formula, case, functional, remark, reacting C-H distance at the transition state [Å], reacting H-Ru distance at the transition state [Å], reacting C-Ru distance at the transition state [Å]
clean Ru(0001), "reaction HfCp(NMe2)3 → C11H22HfN3* + H* (by C-H scission; HfCp(NMe2)3 = (cyclopentadienyl)tris(dimethylamido)hafnium) at a full inhibitor layer of ethanol (bound by EtOH → C2H5O* + ½ H2; 5.7 per nm²), A = 1.57 nm² per cell", r²SCAN+rVV10, "an unconfirmed saddle; the inhibitors move aside, over an unknown barrier", 1.87, 1.75, 2.68